Simulation summary

* AsLi₂PS₆ (Cm, no. 8), +3% biaxial strain in the (100) plane, other dimensions held: PBE+SOC electron effective mass 2.35 m_e
* CaCl₂Cs₂H₂ (P4/mmm, no. 123), on the lattice of Rb2CaH2Cl2: r²SCAN+D3(BJ) electron effective mass 1.15 m_e